First-principles data

Ru in P63/mmc, ordered alloy with Ga on 1 of 16 Ru sites, neutral Ru15Ga cell of symmetry P-6m2 by r2SCAN meta-GGA (remark: good to about 1 Å³) -> volume change per Ga atom (from the pure host) 1.0 Å³
AlN in #186, ordered Ga-for-Al substitution (1 per 6 Al sites), wurtzite, charge-neutral Al5GaN6 supercell, space group P31m by r2SCAN meta-GGA (remark: good to about 1 Å³) -> volume change per Ga atom (from the pure host) 2.1 Å³